Compound & Symmetry & Case & Theory & Remark & Result \\
\hline
MoSi2 & I4/mmm, No. 139 & B in an interstitial position & LAK + defect scattering theory & not checked against measurements; only the initial slope, as a whole at.% may add far less; may not be converged with the cell's size & direction-averaged residual resistivity per atomic percent in the dilute limit 191 μΩ cm per at.% \\
wurtzite AlN with O on 12.5% of the anion sites and compensating vacancies on 4.17% of the cation sites & - & stress-free, Al46N42O6 cell & HSE06 & - & piezoelectrically stiffened longitudinal sound velocity along the c axis 10.71 km/s \\
OH-terminated amorphous SiO2 (4.1 OH nm⁻²) & - & reaction O-[C8H11O2Si]* + Hf(NMe2)4 → O-Hf(NMe2)3* + [C8H11O2Si]NMe2 (Hf(NMe2)4 = tetrakis(dimethylamido)hafnium) at a full inhibitor layer of trimethoxy(phenyl)silane (bound by SiPh(OMe)3 + H* → SiC8H11O2* + CH4O; 2.1 per nm²), less one molecule per cell,, 1.45 nm² cell, gas at 10 Pa & transition-state theory on r2SCAN+rVV10 & not checked against measurements; from a constrained structure, not a true saddle; one patch of a glass that a learned potential made; the reference layer relaxed to a lower form; the slab has a lower form; with estimated vibrations & log10 of the attempt frequency for reaction from the adsorbed state in s⁻¹ at 250 °C 10.8; log10 of the forward rate constant from the adsorbed state (s⁻¹) at 250 °C 0.8 \\
Ta(NH3)Br5* isomerization to Ta(HBr)(NH2)Br4* on ε-TaN(10-11) (N termination) & - & - & rev-vdW-DF2 & this method missed its lab check; the path may rise further; only an estimate, as no saddle converged; the top lies below the separated reactants or products & barrier height from the adsorbed reactant to the transition state 0.17 eV \\
AlN & P63mc & recoiling N atom, wurtzite structure, bonded to 4 Al, 192-atom cell at 0 K, kicked about 3° off [11-20], 38° from pointing at a bonded neighbour, on a line that passes 0.2 Å from the N atom 3.1 Å ahead, one trajectory after a recoil of 20.6 eV & r2SCAN molecular dynamics & - & E_pot(t = 2.7 fs) − E_pot(perfect crystal) 2.31 eV; E_pot(t = 3.41 fs) − E_pot(perfect crystal) 3.65 eV; E_pot(t = 5.75 fs) − E_pot(perfect crystal) 7.83 eV; E_pot(t = 8.47 fs) − E_pot(perfect crystal) 7.77 eV; E_pot(t = 12.34 fs) − E_pot(perfect crystal) 9.15 eV; E_pot(t = 18.09 fs) − E_pot(perfect crystal) 12.24 eV \\
freestanding (001) film of orthorhombic TiO2 (brookite, space group Pbca) with a thickness of 6 cation layers & - & indexed on a 9.2 × 5.4 × 5.1 Å cell, with 7 H2O taken up on each face per 50 Å² cell & r2SCAN+rVV10 & not checked against measurements; these methods wrongly put other TiO2 phases below rutile & energy above the bulk rutile polymorph (P42/mnm) plus free H2O at 0 K -267.6 meV per cation; energy of the bulk counterpart above bulk rutile (P42/mnm) -15.8 meV per cation \\
ordered Hf0.5Zr0.5O2 & P-1, No. 2 & Li in an interstitial position, an ordered alloy & r2SCAN with HSE06 band edges + a polaron self-interaction correction & a lower state may be missing & ZPL energy for hole capture by the 0 charge state 4.88 eV; reorganization energy for hole capture by the q = 0 defect 0.66 eV; average phonon energy for hole capture in charge state 0 70 meV; lower bound on the Huang–Rhys factor S for hole capture in charge state 0 9.5; classical energy barrier for hole capture by multiphonon emission at charge 0 6.69 eV; spectral width of the emission at room temperature (h⁺ capture, initial q = 0) 0.54 eV \\
gaseous TaCl2(OH) & - & name: dichloro(hydroxo)tantalum & B2GP-PLYP-D3(BJ)//ωB97X-D3(BJ) & not checked against measurements; a ground state's spin is unsure & IE_v 7.18 eV; IP_ad 7.09 eV; VEA 0.65 eV; electron affinity (adiabatic) 0.97 eV \\
monoclinic HfO2 & - & Fe incorporated on the Hf sublattice, charge -1, spin 5/2, about C1 symmetry, nucleus: Fe with 6 O at 1.96 to 2.30 Å, part of the defect and with the most spin & PBEsol on HSE06 geometries & transition-metal guests' couplings missed their lab check; the orbital term is left out, and may be large & isotropic ⁵⁷Fe hyperfine coupling constant A_iso -16.7 MHz; ⁵⁷Fe dipolar hyperfine parameter A_dip (A∥ = A_iso + 2A_dip) 0.08 MHz \\
amorphous Al2O3 with 7.2 F/nm² & - & reaction Al(py)2* + 3 F* → Al vacancy + AlF3(py)2(g) (py = pyridine) at a top Al atom (originally bonded to 2 O and 2 F), 1.11 nm² cell & RPBE//r2SCAN+rVV10 & not checked against measurements; a state may be metastable; crowded by its periodic images; one patch of a glass that a learned potential made; the surface is metastable, as it has a lower form & energy to desorb the etch product 0.57 eV \\
clean rutile SnO2(110) surface & - & surface O atom (bonded to 3 Sn, and to Hf of the adsorbate; 1.3 Å below the adsorbate-free surface's top heavy atom) beside the adsorbed product of the step HfCl4 → HfCl3* + Cl*, coverage 0.78 per nm² & HSE06 ΔSCF on r2SCAN+rVV10 geometries & its lab check passed, but had no case like this; the product may have lower forms & O 1s binding energy (referenced to the vacuum level of the adsorbate-free surface, calibrated to one measured line) 537.50 eV; ΔEB(O 1s) relative to the substrate line 0.50 eV \\
beta-Si3N4 & P63/m, No. 176 & P incorporated on the N sublattice, on the N site with 3 Si neighbours at a mean 1.73 Å, net spin 0 μB at charge +2 and 1 μB at charge +1 & r2SCAN & one charge is never the lowest (negative U); such energies were too low in their lab check & vertical PL energy, conduction band electron captured by the defect at q = +2 2.06 eV; vertical optical transition energy for hole ionization at q = +2 2.93 eV \\
Co(0001) with adsorbed CH3NH2 & - & - & r2SCAN+rVV10//rev-vdW-DF2 & the same calculation in rev-vdW-DF2 missed its lab check & Ead (negative = bound) -1.17 eV; reaction energy to form it from the gases CH4, NH3 and H2 -0.02 eV \\
amorphous InGaZnO4 & - & Zn atom (bonded to 4 O; 3.78 Å from the defect) at interstitial H (charge -1; as a hydroxyl; nearest metals Ga at 2.4 Å, In at 2.6 Å, Ga at 2.7 Å, Zn at 2.8 Å and In at 3.3 Å) & r2SCAN & such values missed their lab check; a learned potential made the glass; it may ionize in a larger cell; metals trap two of the electrons, and in HSE06 such forms are almost never as stable as charge +1 & ⁶⁷Zn NQCC (C_Q) 28.8 MHz; quadrupolar asymmetry 0.46 \\
non-crystalline In–Ga–Zn oxide with [In]:[Ga]:[Zn] = 3:1:2 & - & O atom (bonded to 2 In and 2 Zn; 3.01 Å from the defect) at interstitial H (charge -1; as H on metal; nearest metals Zn at 1.7 Å, In at 1.9 Å, Ga at 2.4 Å, Zn at 3.2 Å and In at 3.3 Å) & r2SCAN & not checked against measurements; a learned potential made the glass; usually not the lowest form at this charge; without the cell's charged background, about 0.2 eV higher per unit of positive charge; with the core hole its sign may differ & O 1s BE shift (initial state only) vs. mean O BE of the defect-free film 0.23 eV; initial-state O 1s core-level binding energy shift relative to the same atom in the defect-free structure 0.11 eV \\
non-crystalline In–Ga–Zn oxide with [In]:[Ga]:[Zn] = 4:2:3 & - & In atom (bonded to 5 O; 2.49 Å from the defect) at an O vacancy (charge 0; the missing O was bonded to 2 In and 2 Ga; nearest metals Ga at 1.5 Å, Ga at 1.9 Å, In at 2.4 Å, In at 2.5 Å and Zn at 3.5 Å) & r2SCAN & such values missed their lab check, which had only other elements; a learned potential made the glass; it may ionize in a larger cell; the sign means little, as η is near 1 & nuclear quadrupole interaction constant C_Q(¹¹⁵In) -99 MHz; quadrupolar asymmetry 0.99 \\
reaction dmap* → CH3N(CH3)CH2C(CH3)O* + H* on Cu(111) & - & dmap: 1-dimethylamino-2-propoxide & harmonic transition-state theory on RPBE//rev-vdW-DF2 & - & log10 kf(200 °C) in s⁻¹ 3.7; log10 kf(300 °C) in s⁻¹ 5.4; log10 kf(400 °C) in s⁻¹ 6.7; log10 of the reverse rate constant in s⁻¹ at 300 °C, per site at unit coverages 6.1 \\
vitreous La2Si2O7 & - & reaction La-O + H2O → La-OH + H-O of one molecule with one La-O bond, at one 2.64 Å bond picked as typical, with the attacked La bonded to 8 O, and the leaving O to 1 Si and 3 La at angles of 94°, 98° and 113° to the bond, in the product & r2SCAN+rVV10 & a learned potential made the glass; other bonds change too; the attacked bond doesn't fully break & Bader charge on La at the site of attack 2.23 e; Bader effective charge of the departing O atom -1.52 e; net Bader charge on the reacting molecule's O -1.36 e; Bader charge of the transferred hydrogen 0.66 e \\
B at the coincidence interface between Cu(111) and bcc Ta(110) & - & one solute atom per 0.78 nm², matched at 14:10 surface cells, rotated by 10.2°, Ta strained by 3.1% and -2.7% & r2SCAN & this method missed its lab check; an idealized interface, with no sites tried inside the Ta; the conductor would break within itself first & Rice-Wang ΔW_sep per solute, solute retained on the cleaved Cu surface (< 0 embrittling) 1.54 eV; change in work of separation per unit area (solute on the Cu fracture surface) 0.32 J/m2 \\
gas-phase abstraction Pt(CH3)2(cod) + CH3 → Pt(CH2)(CH3)(cod) + CH4 & - & cod: 1,5-cyclooctadiene & ωB97X-D3(BJ) & - & length of the reacting C–H bond in the first reactant 1.10 Å; Mayer bond order (MBO) of the reactive C–H bond in the first reactant 0.96; q_Hirshfeld(Pt) in the first reactant 0.36 e; first-reactant Hirshfeld net charge on the reacting C -0.27 e \\
isolated neutral O–Pt atom pair & - & lowest electronic state found, relative to the separate atoms & scalar-relativistic LDA & not checked against measurements & interatomic potential at 0.5 Å 932.2 eV; interatomic potential at 0.6 Å 503.3 eV; interatomic potential at 0.7 Å 276.9 eV \\
SiBrI2_ads → SiI2_ads + Br_ads on silicon-terminated NbSi2(10-12) & - & - & optB88-vdW//rev-vdW-DF2 & the same calculation in rev-vdW-DF2 missed its lab check & barrier height from the adsorbed reactant to the transition state 0.30 eV \\
MgO:Be (rock salt, 2 Be_Mg in 16 f.u.) & - & one quasi-random cell, (111) film clamped to the lattice of NbN, space group P1, pseudocubic axes a ≤ b ≤ c & PBEsol on r2SCAN+rVV10 geometries & this method missed its lab check & optical relative permittivity parallel to a 3.25; high-frequency dielectric constant along b 3.26; optical dielectric constant along the c axis 3.28 \\
diamond(111), with one H on each top C atom & - & reaction C-H* + HfCl4 → C-HfCl3* + HCl (ligand exchange on a hydrogen-ended surface), 0.88 nm² cell & r2SCAN+rVV10 & - & transition-state interatomic distance of the H–Cl bond made in the reaction 1.36 Å; transition-state interatomic distance of the Hf–C bond made in the reaction 2.56 Å; TS bond length of the C–H bond that is cleaved 2.19 Å; TS bond length of the Hf–Cl bond that is cleaved 2.76 Å; lower bound on ν‡ (imaginary mode, absolute value) 147 cm^-1 \\